Computed values

When a 2D sheet of PtPdSe₂S₂ (biaxial in-plane strain ε = -0.8%) is calculated with PBE, the electron band mass is 0.61 m_e.

When In₃GaP₄ [Amm2, No. 38] ((001) biaxial strain, ε∥ = +1.5%, ε⊥ = 0) is calculated with GLLB-SC, the electron band mass is 0.09 m_e.

We ran rev-vdW-DF2 on PAsO₄ [Pnma, No. 62] (biaxially strained by -3% in the (100) plane) and found that its electron band mass is 1.18 m_e.

We ran optB88-vdW on berlinite AlPO4 [P3121] and found that its electron band mass is 0.54 m_e.

When BaSrTi₂O₆ [Amm2, No. 38] (under 8 GPa) is calculated with PBEsol, the electron band mass is 0.53 m_e.

When antifluorite Na₂Se (biaxially strained by +2% in the (110) plane) is calculated with PBEsol+SOC, the electron band mass is 0.22 m_e.

We ran PBEsol on HfSn2SiO8 [Cmmm] (+3% biaxial strain in the (001) plane) and found that its electron band mass is 0.28 m_e.

When MoBr₆ [Im-3m, No. 229] is calculated with rev-vdW-DF2, the electron band mass is 1.40 m_e.

When In3GaSe4 [Pm] (-2.4% uniaxial strain along [100]) is calculated with r2SCAN+D4, the electron band mass is 0.12 m_e.

When Hf₈O₁₃ [R-3, No. 148] is calculated with LDA (remark: doubtful), the electron band mass is 0.71 m_e.

We ran GFN1-xTB (tight binding) on MoWSSe₃ [P3m1, No. 156] (-1.5% strain applied along the [0001] axis) (remark: doubtful: it relaxed to a cell whose proportions differ from the given one's by over 8%) and found that its electron band mass is 0.92 m_e.

When HfZrSi2O8 [I-4m2] (+1% biaxial strain in the (110) plane) is calculated with PBE, the electron band mass is 1.83 m_e.